tungsten chromium oxide (W3CrO12) (Pmm2), on the lattice of W3MoO12 / PBE (remark: doubtful) / average distance from each atom to its closest neighbor 1.804 angstrom / average Cr-site bond length (5 nearest neighbors) 1.788 angstrom